Simulation summary

GAM gives In1 Pt2 U2 (P42/mnm) a magnetic moment per atom of 1.05 μB/atom.
r2SCAN-L gives Bi1 Pt1 Se1 (P213) a density of states within about 0.4 eV of the Fermi energy of 0.429 states/eV per atom.
r2SCAN gives the point defect Ni(Al) in Al1 Pd2 Pt1 (Fmmm) (1 in 8) an energy of substitution of 3.00 eV.
r2SCAN gives the neutral point defect V(Zr) in Ge2 Ti3 Zr1 (I4mm) (30-atom cell) a mean radial shift ⟨Δr⟩ of the defect's first neighbours (negative if inward) of -0.079 Å and a displacement d_max of the most displaced host atom of 0.086 Å.
MS0 gives Cu2 Hg1 S3 Se1 Si1 (Cm) an average electron effective mass of 0.16 mₑ.
r2SCAN predicts that a thin (11-20)-oriented layer of C2 Ti1 V1 (about 7 Å thick (on the ordered crystal's own axes), with Ta for the outermost V) has a workfunction of 3.78 eV.
r2SCAN gives the (110) surface plane of Au2 La1 (Imma) (5.9 Å film) a mean NN distance of 2.866 Å, a film thickness t from the outermost nuclear positions of 5.174 Å and a shortest interatomic distance d_min of 2.784 Å.
BEEF-vdW predicts that the neutral point defect Fe(i) in silica (P1) (48-atom cell, O-rich) (remark: doubtful: it includes the strain energy of another functional's geometry) has a ΔE_f of 4.27 eV.